Calculated properties

1. I3InMn, thin (110)-oriented layer, thickness: approx. 8 Å, indexing: ordered cell, substitution: Cl for outermost I: LDA calculated energy band gap 1.42 eV